DFT results

Compound  Space group  Case  Functional  Remark  Result
TaIrCu2  #123  -  PBEsol  -  average DOS within approximately ±0.2 eV of the Fermi level 0.911 states/eV per atom; mean Fermi velocity ⟨vF⟩ 3.569 10⁵ m/s; VRH shear modulus G 57.75 GPa; VRH Young's modulus 159.6 GPa; stiffness matrix element C11 305.2 GPa; stiffness matrix element C12 256.7 GPa
ScAuGe  #186  -3% biaxial strain in the (0001) plane  PBEsol  doubtful  average DOS within approximately ±0.2 eV of the Fermi level 0.187 states/eV per atom
PdSiGe  I-4m2  -  PBE  -  average DOS within approximately ±0.2 eV of the Fermi level 0.531 states/eV per atom; mean Fermi velocity ⟨vF⟩ 7.257 10⁵ m/s
SrZn2Sb2  #164  -  LDA  doubtful  average DOS within approximately ±0.2 eV of the Fermi level 0.043 states/eV per atom